First-principles data

## Fe3Pd2 [I4/mmm, no. 139], (001)-oriented surface
r2SCAN results
surface energy per unit area: 1.99 J m-2

## Ag2BeSnS4 [I-42m, no. 121], (110)-oriented surface
r2SCAN results
remark: may be polar
surface energy per unit area: 0.49 J m-2

## Ni3Cu4Zn [P4/mmm], (110) surface, no spin
r2SCAN results
surface energy per unit area: 2.02 J m-2

## TaNbS4 [Pm], (010) surface
r2SCAN+D4 results
surface energy per unit area: 1.26 J m-2

## AuPN2 [I-42d, no. 122], (301)-oriented surface
r2SCAN results
remark: perhaps lowered by a distortion
surface energy per unit area: 0.63 J m-2

## Ba3Ag4Sn4 [Immm, no. 71], (101)-oriented surface
r2SCAN results
surface energy per unit area: 0.68 J m-2

## Ca8Ti7GeO24 [I4/m, no. 87], (121)-oriented surface
r2SCAN results
surface energy per unit area: 1.25 J m-2

## Zn3Al2S6 [C2, no. 5], (100)-oriented surface
r2SCAN results
surface energy per unit area: 0.69 J m-2

## ZrGe2O6 [P-31m, no. 162], (10-11)-oriented surface
r2SCAN results
surface energy per unit area: 1.26 J m-2

## Zn7In8Al8SnO32 [Fmm2, no. 42], (001)-oriented surface
r2SCAN results
remark: may be polar
surface energy per unit area: 1.25 J m-2

## Ga3SiCN3 [Pm, no. 6], (010)-oriented surface
r2SCAN results
remark: may be polar
surface energy per unit area: 2.38 J m-2

## MgW2O6 [Pmn21, no. 31], (011)-oriented surface
r2SCAN+U+rVV10 results
surface energy per unit area: 1.25 J m-2

## Aurivillius-phase barium bismuth tantalate [I4/mmm, no. 139], (103)-oriented surface
r2SCAN results
surface energy per unit area: 0.99 J m-2

## YZrO3 [C2, no. 5], (10-1)-oriented surface
r2SCAN results
surface energy per unit area: 1.59 J m-2

## AgCu7Ga8O16 [P1, no. 1], (-111)-oriented surface
r2SCAN results
surface energy per unit area: 0.85 J m-2

## low-temperature argyrodite Cu8GeS6, (110)-oriented surface
r2SCAN results
surface energy per unit area: 0.29 J m-2

## MgV47N24 [Cm, no. 8], (110)-oriented surface
PBEsol results
surface energy per unit area: 3.09 J m-2

## KAgP2O6 [P21/c], (010) surface
r2SCAN results
surface energy per unit area: 0.34 J m-2

## Ca4Bi2O9 [P-3c1, no. 165], (10-12)-oriented surface
r2SCAN results
surface energy per unit area: 1.04 J m-2

## Mn5O8 [C2/m, no. 12], (201)-oriented surface
r2SCAN results
remark: perhaps lowered by a distortion
surface energy per unit area: 1.06 J m-2

## Au3Ga(NO2)4(NO3)16 [P-1], (1-20) surface
r2SCAN+rVV10 results
surface energy per unit area: 0.21 J m-2

## CeRh2As2 [P4/nmm, no. 129], (110)-oriented surface
r2SCAN results
surface energy per unit area: 1.09 J m-2

## In3AsS2 [Pmma], (101) surface
r2SCAN results
surface energy per unit area: 0.57 J m-2

## ZrRhCu [Pnma, no. 62], (210)-oriented surface
r2SCAN results
surface energy per unit area: 1.64 J m-2